Computed values

crystal & case & theory & shortest bond from adsorbate O to surface Ir [Å] \\
\hline
H$_2$O on Ir(111) precovered with 0.25 ML O in fcc sites, (2×2) cell & coverage 0.98 per nm², intact & rev-vdW-DF2 & 2.26 \\